Computed values

According to r²SCAN, PdAgAu2 (space group Fm-3m, No. 225) has an E_form of -0.09 eV atom⁻¹.
At the r²SCAN level, Rb2ZrCl2F4 (space group C2/m) shows an E_form of -3.20 eV atom⁻¹.